Zr4CN3 [R-3m], interstitial Cl
functional: DFT-r2SCAN
ΔM_tot of the cell on adding one Cl atom: 0.00 μB

tetragonal AgMg2GaTe4 [I-42m]
functional: DFT-HSE06
calculated min. direct gap: 2.13 eV

cubic Pr7MoNi8Bi8 [F-43m]
functional: DFT-HSE06
density: 9.44 g/cc
E_compound − E_competing phases: 107 meV atom⁻¹

rhombohedral PbInTe2 [R-3m], (21-34)-oriented surface
functional: r²SCAN+rVV10
surface energy σ: 0.41 J m⁻²

Nb3B4 [Immm], no spin
functional: DFT-r2SCAN
calculated bandgap: 0.00 eV
experimental value: Nb3B4 (Immm): band gap 0 eV (metallic, no gap)

orthorhombic Mg2TaN3 [Cmc21]
functional: DFT-HSE06
cell volume per atom: 13.2 A^3/atom

YSb3S6 [P21/m], (100) surface
functional: r²SCAN+rVV10
surface energy σ: 0.28 J m⁻²

trigonal InSiSe3 [P-31m]
functional: DD-RSH-CAM with spin-orbit coupling
calculated Eg^dir − Eg (DD-RSH-CAM): 0.38 eV

orthorhombic Rb2Zn3S4 [Ibam]
functional: DFT-r2SCAN
cell volume per atom: 24.0 A^3/atom

trigonal Ti24Al8C16O [P3m1], NSP calculation
functional: DFT-r2SCAN
heat of formation: -0.94 eV/atom

monoclinic La2Ta2O7Cl2 [C2/m]
functional: DFT-r2SCAN
heat of formation: -3.32 eV/atom

TbSnGe [Cmcm]
functional: DFT-r2SCAN
remark: 4f moments left out
total magnetic moment per atom: 0.00 μB per atom

trigonal Mg4CdSe5 [P3m1]
functional: r²SCAN+rVV10
heat of formation: -1.31 eV/atom

MgGa3As3Te [R3m]
functional: r²SCAN+rVV10
total magnetic moment per atom: 0.00 μB per atom

monoclinic Pd5Si2 [C2/c]
functional: DFT-r2SCAN
rigidity modulus: 33 GPa
Young's modulus E: 93 GPa

orthorhombic BaNdGaO4 [P212121]
functional: HSEsol
density: 6.88 g/cc
E_compound − E_competing phases: -13 meV atom⁻¹